Computed values

With PET-OMat-S (machine-learned potential), we obtain for Al3Co2 in P-3m1 a C44 of 72.27 GPa, a Poisson's ratio (Voigt–Reuss–Hill average) of 0.268, a longitudinal sound velocity vl (polycrystalline) of 6.988 km s⁻¹, a vt (polycrystal) of 3.937 km s⁻¹ and a Debye temperature from elastic constants of 545.4 K.

With N12, we obtain for ordered W0.4Mo0.6 in I4/mmm a density of states within about 0.2 eV of the Fermi energy of 0.548 states/eV per atom.